Calculated properties

According to optB88-vdW//rev-vdW-DF2, the reaction Ru(PhEt)(chd)(g) → Ru(s) + cyclo[C(CHCH2)CHCHCHCHCH](g) + C6H6(g) + 2 H2(g) (PhEt: ethylbenzene, chd: 1,3-cyclohexadiene) (remark: this method missed its lab check, putting depositions too far uphill) has an electronic reaction energy ΔE_r of 0.26 eV, a Gibbs free energy of reaction at 200 °C and 1 bar partial pressure of each gas of -2.29 eV, a Gibbs free energy of reaction at 300 °C and 1 bar partial pressure of each gas of -2.73 eV and a Gibbs free energy of reaction at 400 °C and 1 bar partial pressure of each gas of -3.16 eV.
At the RPBE//rev-vdW-DF2 level, the reaction 1/2 [NiCl2]2(g) + 3 SiH3N(CH3)2(g) → NiSi2(s) + 3 CH3NCH2(g) + SiCl2(g) + 6 H2(g) (remark: this method missed its lab check, putting depositions too far uphill) shows an electronic reaction energy ΔE_r of 1.90 eV, a Gibbs free energy of reaction at 200 °C and 1 bar partial pressure of each gas of -2.54 eV, a Gibbs free energy of reaction at 300 °C and 1 bar partial pressure of each gas of -3.31 eV and a Gibbs free energy of reaction at 400 °C and 1 bar partial pressure of each gas of -4.09 eV.
According to RPBE//rev-vdW-DF2, the reaction Ir(acac)(CO)2(g) + 27/2 H2O2(g) → Ir(s) + 7 CO2(g) + 17 H2O(g) (acac: acetylacetonate) (remark: this method missed its lab check, putting depositions too far uphill) has an electronic reaction energy ΔE_r of -43.38 eV, a Gibbs free energy of reaction at 200 °C and 1 bar partial pressure of each gas of -49.67 eV, a Gibbs free energy of reaction at 300 °C and 1 bar partial pressure of each gas of -50.90 eV and a Gibbs free energy of reaction at 400 °C and 1 bar partial pressure of each gas of -52.11 eV.
At the rev-vdW-DF2 level, the reaction MoF6(g) + 3 H2O(g) → Mo(s) + 3/2 O2(g) + 6 HF(g) (remark: this method missed its lab check, putting depositions too far uphill) shows an electronic reaction energy ΔE_r of 8.71 eV, a Gibbs free energy of reaction at 200 °C and 1 bar partial pressure of each gas of 6.20 eV, a Gibbs free energy of reaction at 300 °C and 1 bar partial pressure of each gas of 5.72 eV and a Gibbs free energy of reaction at 400 °C and 1 bar partial pressure of each gas of 5.24 eV.
At the r2SCAN+rVV10//rev-vdW-DF2 level, the reaction Rh(cod)Cp(g) + 26 HCOOH(g) → Rh(s) + 39 CO(g) + 43/2 H2(g) + 13 H2O(g) (cod: 1,5-cyclooctadiene) (remark: this method missed its lab check, putting depositions too far uphill) shows an electronic reaction energy ΔE_r of 45.55 eV, a Gibbs free energy of reaction at 200 °C and 1 bar partial pressure of each gas of 7.25 eV, a Gibbs free energy of reaction at 300 °C and 1 bar partial pressure of each gas of 0.64 eV and a Gibbs free energy of reaction at 400 °C and 1 bar partial pressure of each gas of -5.99 eV.
At the rev-vdW-DF2 level, the reaction 3 Mo(CO)6(g) + SiH3CH3(g) → Mo3Si(s) + 18 CO(g) + H2(g) + CH4(g) (remark: this method missed its lab check, putting depositions too far uphill) shows an electronic reaction energy ΔE_r of 13.55 eV, a Gibbs free energy of reaction at 200 °C and 1 bar partial pressure of each gas of 1.87 eV, a Gibbs free energy of reaction at 300 °C and 1 bar partial pressure of each gas of -0.36 eV and a Gibbs free energy of reaction at 400 °C and 1 bar partial pressure of each gas of -2.55 eV.